DFT results

## amorphous HfO2 with 6.7 OH per nm², HfCl4 adsorbed on a full inhibitor layer of FC6H4NH2 (bound by FC6H4NH2 + OH* → C6H5NF* + H2O; 3.3 per nm²), 1.19 nm² cell, gas at 10 Pa
transition-state theory on optB88-vdW//r2SCAN+rVV10 results
remark: not checked against measurements; it binds more strongly between the inhibitors; one patch of a glass that a learned potential made; rates may be too high at low temperature; with estimated vibrations
log10 of the equilibrium fractional coverage by the intact molecule at 250 °C, ignoring reactions: -6.3

## bare TiN(100), Mo(CO)6 adsorbed on a full inhibitor layer of bis(dimethylamino)dimethylsilane (bound by SiMe2(NMe2)2 → SiC4H12N* + C2H6N*; 1.1 per nm²), less one molecule per cell,, 1.78 nm² cell, gas at 10 Pa
transition-state theory on r2SCAN+rVV10 results
remark: not checked against measurements; its electronic state is in doubt; with estimated vibrations
log10 of the equilibrium fractional coverage by the intact molecule at 250 °C, ignoring reactions: 0.0

## clean W(110) surface, MoCl5 adsorbed on a full inhibitor layer of (dimethylamino)dimethyl(3,3,3-trifluoropropyl)silane (bound by SiMe2(C2H4CF3)(NMe2) → SiC6H13NF3* + CH3*; 1.3 per nm²), 1.48 nm² slab cell, gas phase at 10 Pa
transition-state theory on rev-vdW-DF2//r2SCAN+rVV10 results
remark: not checked against measurements; the inhibitors move aside, over an unknown barrier; with estimated vibrations
log10 of the equilibrium fractional coverage by the intact molecule at 400 °C, ignoring reactions: 0.0